Computed values

| formula | system | method | remark | Sn(E = 101 eV) [eV Å²] | Sn(E = 303 eV) [eV Å²] | Sn(E = 1011 eV) [eV Å²] | Sn(E = 3033 eV) [eV Å²] |
|---|---|---|---|---|---|---|---|
| isolated neutral H–Zr diatomic system | H → Zr (at rest), vs. E_lab, classical scattering on the repulsive part of V(r), lowest state found | scalar-relativistic r2SCAN | not checked against measurements | 2.42 | 3.28 | 3.60 | 3.40 |